Simulation summary

SnSiO4 (space group I-4), +3% biaxial strain in the (001) plane / MACE-MPA-0 (machine-learned potential) / energy relative to the unstrained structure: 3.366 meV atom⁻¹ / mean in-plane stress σ∥ (positive = tensile): 0.982 GPa
Zn5S2SeTe2 (space group Cm), +2% biaxial strain in the (001) plane, other dimensions held / DFT-r2SCAN / energy relative to the unstrained structure: 8.066 meV atom⁻¹ / mean in-plane stress σ∥ (positive = tensile): 2.623 GPa
Ba4N2HBr (space group R-3m), +0.75% biaxial strain in the (0001) plane / DFT-r2SCAN / energy relative to the unstrained structure: 0.717 meV atom⁻¹ / mean in-plane stress σ∥ (positive = tensile): 0.572 GPa
Mo9W2Nb (space group Immm), -0.75% biaxial strain in the (010) plane / PET-OMat-S (machine-learned potential) / energy relative to the unstrained structure: 2.361 meV atom⁻¹ / mean in-plane stress σ∥ (positive = tensile): -3.186 GPa
manganese aluminum boride MAB phase (space group Cmmm), +3% biaxial strain in the (001) plane / HSEsol / energy relative to the unstrained structure: 33.72 meV atom⁻¹ / mean in-plane stress σ∥ (positive = tensile): 12.49 GPa
KTlSeS (space group Ima2), +2.25% uniaxial strain along [010], other dimensions held / DFT-r2SCAN / energy relative to the unstrained structure: 1.638 meV atom⁻¹ / σ_uniaxial (tensile > 0): 0.803 GPa
Cs2SnBrCl3I2 (space group Fmm2), +1% biaxial strain in the (100) plane / DFT-PBEsol / energy relative to the unstrained structure: 0.287 meV atom⁻¹ / mean in-plane stress σ∥ (positive = tensile): 0.125 GPa
silicon disulfide (space group Pna21), +1.5% biaxial strain in the (001) plane, other dimensions held / DFT-r2SCAN / energy relative to the unstrained structure: 2.232 meV atom⁻¹ / mean in-plane stress σ∥ (positive = tensile): 1.025 GPa
AlGaP2 (space group R-3m), +2% biaxial strain in the (0001) plane / SOGGA / energy relative to the unstrained structure: 8.604 meV atom⁻¹ / mean in-plane stress σ∥ (positive = tensile): 3.368 GPa
Pd3Na2O4 (space group Immm), +2% uniaxial strain along [001], other dimensions held / r²SCAN+D3(BJ) / energy relative to the unstrained structure: 1.920 meV atom⁻¹ / σ_uniaxial (tensile > 0): 2.491 GPa
B5P3AsSb (space group R3m), +5.4% shear strain between [1-100] and [0001] / DFT-PBEsol / energy relative to the unstrained structure: 13.13 meV atom⁻¹ / shearing stress (τ): 5.695 GPa
spinel nickel germanate, -1% biaxial strain in the (001) plane / PET-OMat-S (machine-learned potential) / energy relative to the unstrained structure: 1.724 meV atom⁻¹ / mean in-plane stress σ∥ (positive = tensile): -2.702 GPa
tantalum pentoxide (space group C2/m), +2% biaxial strain in the (100) plane / AM05 / energy relative to the unstrained structure: 6.244 meV atom⁻¹ / mean in-plane stress σ∥ (positive = tensile): 2.744 GPa
SO3 (space group P21/c), +1% biaxial strain in the (010) plane / rVV10 / energy relative to the unstrained structure: 0.256 meV atom⁻¹ / mean in-plane stress σ∥ (positive = tensile): 0.298 GPa
Be2SnSiP4 (space group I-4), +1% biaxial strain in the (001) plane / DFT-r2SCAN / energy relative to the unstrained structure: 1.858 meV atom⁻¹ / mean in-plane stress σ∥ (positive = tensile): 1.601 GPa
ZnBe3SeTe3 (space group Pm), +2% biaxial strain in the (100) plane / DFT-PBEsol / energy relative to the unstrained structure: 7.262 meV atom⁻¹ / mean in-plane stress σ∥ (positive = tensile): 2.544 GPa
AlB4N5 (space group Imm2), +1% biaxial strain in the (001) plane / DFT-PBEsol / energy relative to the unstrained structure: 2.604 meV atom⁻¹ / mean in-plane stress σ∥ (positive = tensile): 6.459 GPa
ZnCuAgGeTe4 (space group I-4), +1.5% biaxial strain in the (001) plane / DFT-HSE06 / energy relative to the unstrained structure: 2.264 meV atom⁻¹ / mean in-plane stress σ∥ (positive = tensile): 0.827 GPa
In4As2NP (space group Cm), +3% uniaxial strain along [001] / MACE-MPA-0 (machine-learned potential) / energy relative to the unstrained structure: 4.787 meV atom⁻¹ / σ_uniaxial (tensile > 0): 2.097 GPa
tetragonal copper cadmium germanium selenide, +1.6% uniaxial strain along [100], other dimensions held / DFT-r2SCAN / energy relative to the unstrained structure: 1.572 meV atom⁻¹ / σ_uniaxial (tensile > 0): 1.354 GPa
TiZrBa2O6 (space group Fm-3m), +1.5% uniaxial strain along [111] / DFT-r2SCAN / energy relative to the unstrained structure: 2.518 meV atom⁻¹ / σ_uniaxial (tensile > 0): 3.899 GPa
CaAuSb (space group P63mc), +2.4% uniaxial strain along [1-100], other dimensions held / PET-OMat-S (machine-learned potential) / energy relative to the unstrained structure: 4.905 meV atom⁻¹ / σ_uniaxial (tensile > 0): 2.509 GPa
Y2Cs2S3Te (space group P3m1), -4.5% biaxial strain in the (0001) plane / SCAN / energy relative to the unstrained structure: 38.08 meV atom⁻¹ / mean in-plane stress σ∥ (positive = tensile): -4.460 GPa
Sn2NiAuPd (space group P3m1), +1% biaxial strain in the (10-10) plane / MACE-MPA-0 (machine-learned potential) / energy relative to the unstrained structure: 1.299 meV atom⁻¹ / mean in-plane stress σ∥ (positive = tensile): 1.119 GPa
CrHf2N3 (space group Immm), -1.5% biaxial strain in the (001) plane / DFT-PBEsol (remark: doubtful: two programs disagree under PBEsol) / energy relative to the unstrained structure: 7.745 meV atom⁻¹
indium nitride (space group F-43m), +1.2% uniaxial strain along [111] / GFN1-xTB (tight binding) / energy relative to the unstrained structure: 0.583 meV atom⁻¹ / σ_uniaxial (tensile > 0): 1.120 GPa
aluminum thiophosphate (space group I-4), +1.5% biaxial strain in the (001) plane / rSCAN / energy relative to the unstrained structure: 0.643 meV atom⁻¹ / mean in-plane stress σ∥ (positive = tensile): 0.347 GPa
TaSc2LiO6 (space group R3), +1.5% biaxial strain in the (0001) plane / DFT-r2SCAN / energy relative to the unstrained structure: 5.178 meV atom⁻¹ / mean in-plane stress σ∥ (positive = tensile): 4.715 GPa
yttrium oxytelluride (space group I4/mmm), +0.8% uniaxial strain along [100] / DFT-r2SCAN / energy relative to the unstrained structure: 0.636 meV atom⁻¹ / σ_uniaxial (tensile > 0): 1.419 GPa
aluminum nitride (space group P42/mnm), +2% biaxial strain in the (110) plane, other dimensions held / DFT-r2SCAN / energy relative to the unstrained structure: 13.15 meV atom⁻¹ / mean in-plane stress σ∥ (positive = tensile): 9.670 GPa
TiTeSe2S2 (space group P-1), +3.6% biaxial strain in the (100) plane, other dimensions held / rVV10 / energy relative to the unstrained structure: 16.18 meV atom⁻¹ / mean in-plane stress σ∥ (positive = tensile): 2.690 GPa
indium tantalate (space group Cmmm), +2% uniaxial strain along [100] / PET-OMat-S (machine-learned potential) / energy relative to the unstrained structure: 6.062 meV atom⁻¹ / σ_uniaxial (tensile > 0): 7.536 GPa